First-principles data

tetragonal ZnPt7Si2 in I4/mmm, neutral zinc-on-platinum antisite defect (Zn_{Pt}) (4-fold site), simulation box of 30 atoms
functional: DFT-r2SCAN
mean outward shift of the defect site's first shell of neighbours: 0.101 Å
largest shift of a host atom: 0.120 Å

filled skutterudite Ru4NdSb12, neutral antimony-on-ruthenium antisite defect (Sb_{Ru}), simulation box of 34 atoms
functional: DFT-PBEsol
mean outward shift of the defect site's first shell of neighbours: 0.256 Å
largest shift of a host atom: 0.271 Å

monoclinic Cd2BeMgTe4 in Cm, neutral cadmium vacancy defect (Vac_{Cd}) (site 2 of 2), simulation box of 48 atoms
functional: DFT-r2SCAN
mean outward shift of the defect site's first shell of neighbours: -0.267 Å
largest shift of a host atom: 0.421 Å

orthorhombic CrInCuS4 in Imma, neutral copper-on-chromium antisite defect (Cu_{Cr}), simulation box of 28 atoms
functional: DFT-PBEsol
mean outward shift of the defect site's first shell of neighbours: 0.038 Å
largest shift of a host atom: 0.081 Å

Ac2MnO2Se2 in P-1, neutral O vacancy, 28-atom cell
functional: DFT-HSE06
remark: doubtful: a label or description may not fit the structure that was computed
mean outward shift of the defect site's first shell of neighbours: -0.103 Å

Fe2CoNi in Cm, neutral Fe vacancy (next to 9 Fe and 3 Ni), 36-atom cell
functional: DFT-r2SCAN
mean outward shift of the defect site's first shell of neighbours: -0.042 Å
largest shift of a host atom: 0.080 Å

Ag2CuSnSe4 in I-42m, neutral Cu-on-Ag antisite, 32-atom cell
functional: DFT-r2SCAN
mean outward shift of the defect site's first shell of neighbours: -0.188 Å
largest shift of a host atom: 0.190 Å

rhombohedral HgCd6Te7 in R3m, neutral cadmium vacancy defect (Vac_{Cd}) (site 5 of 6), simulation box of 42 atoms
functional: DFT-r2SCAN
mean outward shift of the defect site's first shell of neighbours: -0.217 Å
largest shift of a host atom: 0.259 Å

monoclinic Ga2Te5 in C2/m, neutral tellurium-on-gallium antisite defect (Te_{Ga}), simulation box of 35 atoms
functional: r2SCAN+D3(BJ)
mean outward shift of the defect site's first shell of neighbours: 0.265 Å
largest shift of a host atom: 0.371 Å

monoclinic GaInPSb in Cm, neutral indium vacancy defect (Vac_{In}) (next to 1 P and 3 Sb), simulation box of 36 atoms
functional: DFT-r2SCAN
mean outward shift of the defect site's first shell of neighbours: -0.402 Å
largest shift of a host atom: 0.583 Å

cubic Mn11Si5 in Pm-3m, neutral silicon-on-manganese antisite defect (Si_{Mn}) (next to 3 Mn and 5 Si), simulation box of 32 atoms
functional: DFT-r2SCAN
remark: doubtful
mean outward shift of the defect site's first shell of neighbours: 0.061 Å
largest shift of a host atom: 0.179 Å

monoclinic SnGeSi2O8 in P2/m, neutral germanium vacancy defect (Vac_{Ge}), simulation box of 48 atoms
functional: DFT-r2SCAN
mean outward shift of the defect site's first shell of neighbours: 0.091 Å
largest shift of a host atom: 0.153 Å